Simulation summary

Within ωB97M-V//ωB97X-D3(BJ), O⁺ fragment ion production via e⁻ + VO(OH)₂ → V(OH)₂ + O⁺ + 2e⁻ in the gas phase (remark: not checked against measurements) is found to have a thermochemical onset at 0 K of 19.54 eV.
Within PBE0-D3(BJ)//ωB97X-D3(BJ), the gas-phase ion-pair formation e⁻ + GeH2(thf) → GeH(thf)⁺ + H⁻ + e⁻ (thf: tetrahydrofuran) (remark: not checked against measurements) is found to have a thermochemical onset at 0 K of 8.17 eV.